compound & symmetry & system & functional & remark & result \\
\hline
tetragonal ZnGa$_{2}$S$_{4}$ (zinc gallium sulfide) & P-42m & Zn-on-Ga antisite, defect formation energy minimized over growth conditions & r2SCAN with HSE06 band edges & further charges may be stable & defect formation energy of the 0 charge state for E$_{F}$ at the valence band edge 1.22 eV; defect formation energy of the -1 charge state for E$_{F}$ at the valence band edge 1.95 eV \\
4H-stannic sulfide & - & native S interstitial, defect formation energy minimized over growth conditions & r2SCAN+rVV10 with HSE06 band edges & further charges may be stable & defect formation energy of the +4 charge state for E$_{F}$ at the valence band edge -2.37 eV; defect formation energy of the +3 charge state for E$_{F}$ at the valence band edge -1.76 eV; defect formation energy of the +2 charge state for E$_{F}$ at the valence band edge -0.95 eV; defect formation energy of the +1 charge state for E$_{F}$ at the valence band edge 0.31 eV; defect formation energy of the 0 charge state for E$_{F}$ at the valence band edge 1.30 eV \\
hexagonal WCoLa$_{3}$O$_{6}$S$_{3}$ & P6$_{3}$/m & H interstitial, defect formation energy minimized over growth conditions & r2SCAN with HSE06 band edges & further charges may be stable & defect formation energy of the +1 charge state for E$_{F}$ at the valence band edge 0.35 eV; defect formation energy of the -1 charge state for E$_{F}$ at the valence band edge 3.21 eV \\
monoclinic HgCu$_{2}$SiTeS$_{3}$ & Cm & S-on-Te antisite, defect formation energy minimized over growth conditions & r2SCAN with HSE06 band edges & Its formation energy is below zero at every Fermi level, so either the crystal takes up this defect in bulk, or a competing phase that would limit it isn't listed & defect formation energy of the 0 charge state for E$_{F}$ at the valence band edge -0.16 eV \\